{"formula": "Ba2BiCl", "sg": "R-3m", "xc": "r2SCAN+rVV10", "Cl 3p PDOS per atom integrated over occupied states": 5.8, "centroid of the occupied Cl 3p PDOS (E_VBM = 0) [eV]": -4.86}
{"formula": "Ni3TiSn2(PO4)6", "sg": "R3", "xc": "r2SCAN+U", "Sn 5p PDOS per atom integrated over occupied states": 0.9, "centroid of the occupied Sn 5p PDOS (E_VBM = 0) [eV]": -6.35, "P 3p PDOS per atom integrated over occupied states": 1.1, "centroid of the occupied P 3p PDOS (E_VBM = 0) [eV]": -5.58, "O 2p PDOS per atom integrated over occupied states": 5.0, "centroid of the occupied O 2p PDOS (E_VBM = 0) [eV]": -3.50}
{"formula": "BaV3O8", "sg": "P-1", "xc": "r2SCAN+U shifted to the HSE06 gap", "direct absorption onset at α = 1 μm⁻¹ [eV]": 2.82, "theoretical E_onset − E_g [eV]": 0.16, "direct absorption onset at α = 10 μm⁻¹ [eV]": 4.26, "direct absorption coefficient at 589 nm [per μm]": 0.00, "ideal PCE at 0.5 μm absorber thickness (direct transitions only) [%]": 3.4}
{"formula": "PtGeO4", "sg": "P2/m", "xc": "r²SCAN", "hole effective mass m_h* at 4° to the [10−1] axis [mₑ]": 0.97, "m_h* along b [mₑ]": 2.0, "hole effective mass m_h* at 5° to the [101] axis [mₑ]": 2.2}
{"formula": "NbZn3Al3", "sg": "R-3m", "xc": "r²SCAN", "average atomic basin volume of niobium from Bader analysis [Å^3]": 17.6, "average atomic basin volume of zinc from Bader analysis [Å^3]": 17.5, "average atomic basin volume of aluminum from Bader analysis [Å^3]": 16.0}
{"formula": "CuIn3", "sg": "Pnma", "xc": "r²SCAN", "shortest Cu–In distance [Å]": 2.72}
{"formula": "La3Al11", "sg": "Immm", "xc": "r²SCAN", "C44 [GPa]": 57.0, "C55 [GPa]": 59.4, "C66 [GPa]": 66.2}
{"formula": "Li3LaBi2", "sg": "P-3m1", "xc": "r²SCAN", "centroid of the occupied Bi 6p PDOS (E_VBM = 0) [eV]": -1.97}
{"formula": "FeCo4Al3", "sg": "P4/mmm", "xc": "r²SCAN", "C11 [GPa]": 330, "C12 [GPa]": 118, "C13 [GPa]": 135, "C33 [GPa]": 292, "C44 [GPa]": 158, "C66 [GPa]": 156}
{"formula": "Sr2CuAl2", "sg": "Immm", "xc": "r²SCAN", "average atomic basin volume of strontium from Bader analysis [Å^3]": 22.2, "average atomic basin volume of copper from Bader analysis [Å^3]": 30.4, "average atomic basin volume of aluminum from Bader analysis [Å^3]": 28.2}
{"formula": "Sr4La2MgRu2O12", "sg": "P4/nmm", "xc": "r²SCAN", "principal EFG component V_zz at the Mg site [×10²¹ V/m²]": 3.15, "Mg quadrupolar asymmetry parameter η_Q": 0.00, "unsigned quadrupole coupling constant (QCC) of Mg [MHz]": 15.2, "highest zero-field quadrupole resonance frequency of the Mg nuclei [MHz]": 4.55}
{"formula": "Hf3Pd2Zn", "sg": "P4mm", "xc": "r²SCAN", "Fermi-level density of states g(E_F) in the presence of SOC [per eV per atom]": 0.54}
{"formula": "InVBr3", "sg": "Pnma", "xc": "r2SCAN+U+rVV10", "ΔE_hull [meV/atom]": 8, "calculated density [g/cm^3]": 4.89}
{"formula": "Cs2CuMnBr6", "sg": "P4/nmm", "xc": "r2SCAN+U+rVV10", "effective mass of holes in the a–b plane [mₑ]": 1.1, "effective mass of holes in the c direction [mₑ]": 0.43}
{"formula": "Cr2AlSi3", "sg": "P4mm", "xc": "HSE06", "theoretical E_g (one spin channel) [eV]": 1.47}
{"formula": "Sc2Pt9Ag", "sg": "P4/mmm", "xc": "r²SCAN", "shortest Sc–Pt distance [Å]": 2.78, "smallest platinum–platinum separation d_min [Å]": 2.80, "shortest Pt–Ag distance [Å]": 2.81}
{"formula": "YIr2Al5", "sg": "Immm", "xc": "r²SCAN", "Im ε_inter at ħω = 0.5 eV": 46, "Im ε_inter at ħω = 0.75 eV": 34, "Im ε_inter at ħω = 1 eV": 33, "Im ε_inter at ħω = 1.25 eV": 37, "Im ε_inter at ħω = 1.5 eV": 25, "Im ε_inter at ħω = 2 eV": 20}
{"formula": "Ga2BiAs", "sg": "P-4m2", "xc": "r2SCAN+rVV10", "CIELAB lightness": 69, "CIELAB a*": 0.00, "CIE b*": 0.00, "metric chroma C*_ab": 0.00}
{"formula": "C15H11F3N2O2Pd", "sg": "Cc", "xc": "r2SCAN+rVV10", "m_h* along b [mₑ]": 1.5, "effective mass of holes in the c direction [mₑ]": 17}
{"formula": "La3GeSi", "sg": "Pmmn", "xc": "r²SCAN", "remark": "metallic, and in good metals electrons carry most of the heat", "bulk-to-shear modulus ratio": 1.66, "longitudinal speed of sound [km s⁻¹]": 3.84, "shear-wave speed c_s [km s⁻¹]": 2.22, "average elastic wave velocity v_m [km s⁻¹]": 2.46, "Debye temperature [K]": 240, "κ_ph,min [W/m-K]": 0.49}
{"formula": "Ti6Ga2C", "sg": "P-62m", "xc": "r²SCAN", "worst-axis resistivity scaling figure of merit ρ_0 × λ [×10⁻¹⁶ Ω m²]": 59.8}
{"formula": "CaTaBO5", "sg": "C2/c", "xc": "r²SCAN", "shortest B–O distance [Å]": 1.50, "shortest Ta–O distance [Å]": 1.92, "shortest Ca–O distance [Å]": 2.19}
{"formula": "Ta3Mo8", "sg": "C2/m", "xc": "r²SCAN", "Im ε_inter at ħω = 0.5 eV": 52, "Im ε_inter at ħω = 0.75 eV": 36, "Im ε_inter at ħω = 1 eV": 38, "Im ε_inter at ħω = 1.25 eV": 39, "Im ε_inter at ħω = 1.5 eV": 34, "Im ε_inter at ħω = 2 eV": 27}
{"formula": "La3YSn12", "sg": "P4/mmm", "xc": "r²SCAN", "Sn 5s PDOS per atom integrated over occupied states": 1.5, "occupied Sn 5s band centre relative to E_F [eV]": -7.09, "Sn 5p PDOS per atom integrated over occupied states": 2.4, "occupied Sn 5p band centre relative to E_F [eV]": -2.90}